DFT-PBEsol predicts that Cu1 Ni1 Sc1 Sn1 (space group F-43m, No. 216) has a density of states within about 0.4 eV of the Fermi level of 0.416 states/eV per atom.